| compound | symmetry | case | method | remark | result |
|---|---|---|---|---|---|
| TiNbRu<sub>3</sub>Al intermetallic | Amm2 | (010)-oriented surface, 8.6 Å film | r2SCAN | - | density of states within about 0.2 eV of the Fermi level 0.645 states/eV per atom |
| Ir<sub>2</sub>CoAl intermetallic | P3m1 | (11-20)-oriented surface, 4.1 Å film | HSE06 | - | density of states within about 0.2 eV of the Fermi level 0.373 states/eV per atom; spin polarisation near the Fermi level 32.30 %; largest spin moment on one atom 2.143 μB |
| UAu2Al2 | Cmme | - | HSE03 | not the ground state | density of states within about 0.2 eV of the Fermi level 0.503 states/eV per atom; spin polarisation near the Fermi level 13.90 %; largest spin moment on one atom 2.724 μB |
| In5As3Sb2 | C2/m | - | HISS+SOC | - | density of states within about 0.2 eV of the Fermi level 0.449 states/eV per atom |
| Ta<sub>5</sub>WMo<sub>4</sub> intermetallic | P4/mmm | (110)-oriented surface, 4.5 Å film | HSE06 | - | density of states within about 0.2 eV of the Fermi level 0.911 states/eV per atom |
| scandium silver arsenide (ScAgAs<sub>2</sub>) | P4/nmm | (100)-oriented surface, 9.6 Å film | HSEsol | - | density of states within about 0.2 eV of the Fermi level 0.197 states/eV per atom |
| CoCu<sub>4</sub> intermetallic | - | thin (0001)-oriented layer, about 10 Å thick ({111} on the underlying cubic axes), with Ru for the outermost Cu | MS-B86bl | - | density of states within about 0.2 eV of the Fermi level 1.025 states/eV per atom; spin polarisation near the Fermi level -13.81 %; largest spin moment on one atom 1.817 μB |
| D03 WTa<sub>3</sub> | Fm-3m | (110)-oriented surface, 9.2 Å film | HSE06 | - | density of states within about 0.2 eV of the Fermi level 0.809 states/eV per atom |
| Ag<sub>7</sub>Cu<sub>2</sub> intermetallic | P-1 | (100)-oriented surface, 19.2 Å film | HSE06 | doubtful: a label or description may not fit the structure that was computed | density of states within about 0.2 eV of the Fermi level 0.220 states/eV per atom |
| CaScTiPt<sub>2</sub> intermetallic | I-4m2 | (100)-oriented surface, 13.1 Å film | PBEsol | - | density of states within about 0.2 eV of the Fermi level 1.018 states/eV per atom |
| strontium palladium antimonide (SrPd<sub>2</sub>Sb<sub>2</sub>) | - | thin (100)-oriented layer, about 14 Å thick, with Cu for the outermost Pd | HSE06 | - | density of states within about 0.2 eV of the Fermi level 0.322 states/eV per atom |
| CrIr2 | - | (001) film, about 8 Å thick ({0001} on the underlying hexagonal axes), with Pd for the outermost Ir | r2SCAN | doubtful | density of states within about 0.2 eV of the Fermi level 0.930 states/eV per atom; spin polarisation near the Fermi level 44.17 %; largest spin moment on one atom 3.291 μB |
| CuIn intermetallic | I4/m | (100)-oriented surface, 4.7 Å film | HSE06 | - | density of states within about 0.2 eV of the Fermi level 0.354 states/eV per atom |
| Mo<sub>5</sub>Ir<sub>4</sub>Rh intermetallic | P4/mmm | (110)-oriented surface, 3.9 Å film | PBEsol | - | density of states within about 0.2 eV of the Fermi level 0.920 states/eV per atom |
| yttrium scandium tin oxide (Y<sub>2</sub>Sc<sub>4</sub>Sn<sub>3</sub>O<sub>2</sub>) | I4/mmm | (101)-oriented surface, 12.8 Å film | HSE06 | - | density of states within about 0.2 eV of the Fermi level 0.369 states/eV per atom |
| La<sub>3</sub>Ag<sub>2</sub>Ga<sub>4</sub> intermetallic | C2/m | (010)-oriented surface, 9.2 Å film | SOGGA | - | density of states within about 0.2 eV of the Fermi level 0.843 states/eV per atom |
| MoPd<sub>7</sub> intermetallic | I4/mmm | (100)-oriented surface, 9.7 Å film | HSE06 | - | density of states within about 0.2 eV of the Fermi level 0.524 states/eV per atom |
| palladium gold telluride (Pd<sub>5</sub>Au<sub>2</sub>Te) | I4/mmm | (100)-oriented surface, 6.1 Å film | PBEsol | - | density of states within about 0.2 eV of the Fermi level 0.798 states/eV per atom |
| hafnium titanium nitride (HfTiN<sub>2</sub>) | Pmmn | (010)-oriented surface, 8.7 Å film | PBEsol | - | density of states within about 0.2 eV of the Fermi level 0.420 states/eV per atom |
| BaPt2GeBi | P21/m | (100) surface, 14.3 Å film | r2SCAN | - | density of states within about 0.2 eV of the Fermi level 0.476 states/eV per atom |
| La<sub>3</sub>Ir intermetallic | Pnma | (100)-oriented surface, 3.7 Å film | r2SCAN+D3(BJ) | - | density of states within about 0.2 eV of the Fermi level 1.483 states/eV per atom |
| TiNb<sub>4</sub> intermetallic | C2/m | (110)-oriented surface, 13.0 Å film | HSE06 | - | density of states within about 0.2 eV of the Fermi level 1.014 states/eV per atom |
| AsP | R-3m | - | vdW-DF3-opt2 | - | density of states within about 0.2 eV of the Fermi level 0.129 states/eV per atom |
| NbSn<sub>2</sub> intermetallic | I4/mmm | (100)-oriented surface, 3.6 Å film | r2SCAN+SOC | - | density of states within about 0.2 eV of the Fermi level 1.197 states/eV per atom |
| Sc<sub>3</sub>Zr intermetallic | P4/mmm | - | r2SCAN | - | density of states within about 0.2 eV of the Fermi level 1.477 states/eV per atom; mean Fermi velocity 2.301 10⁵ m/s |
| scandium indium sulfide (Sc<sub>2</sub>InS) | R-3m | - | HISS | - | density of states within about 0.2 eV of the Fermi level 0.377 states/eV per atom; mean Fermi velocity 5.563 10⁵ m/s |
| barium strontium copper germanide (BaSrCuGe) | - | thin (11-20)-oriented layer, about 9 Å thick (on the ordered crystal's own axes), with Li for the outermost Ba | SOGGA | - | density of states within about 0.2 eV of the Fermi level 0.579 states/eV per atom; spin polarisation near the Fermi level 4.31 %; largest spin moment on one atom 0.009 μB |
| niobium nickel germanide (Nb<sub>2</sub>NiGe<sub>2</sub>) | C2/m | (100)-oriented surface, 8.6 Å film | r2SCAN+rVV10 | - | density of states within about 0.2 eV of the Fermi level 0.567 states/eV per atom |
| SrZn | Pnma | - | r2SCAN-L | - | density of states within about 0.2 eV of the Fermi level 0.860 states/eV per atom |
| Ca<sub>2</sub>O<sub>2</sub>Cl<sub>3</sub> | C2/m | (010)-oriented surface, 6.0 Å film | HSE06 | - | density of states within about 0.2 eV of the Fermi level 0.438 states/eV per atom |
| HfCo6Ga5 | Cmmm | (010) surface, 12.2 Å film | HISS | doubtful | density of states within about 0.2 eV of the Fermi level 0.253 states/eV per atom; spin polarisation near the Fermi level -12.93 % |
| MgZrPdAg intermetallic | F-43m | (110)-oriented surface, 18.6 Å film | TM | - | density of states within about 0.2 eV of the Fermi level 0.691 states/eV per atom |